DFT results

DFT (PBEsol) predicts that ordered Sc<sub>0.5</sub>In<sub>0.5</sub>N (space group P4/mmm) (+1% uniaxial strain along [001]) has a mean transverse strain ε<sub>trans</sub> of -0.264 %.

DFT (PBEsol) gives Y<sub>2</sub>GaN<sub>3</sub> (space group P3m1) a lowest optical-branch frequency at the BZ center (negative for an imaginary mode) of 48.07 1/cm and a direction-averaged optical dielectric constant of 7.438.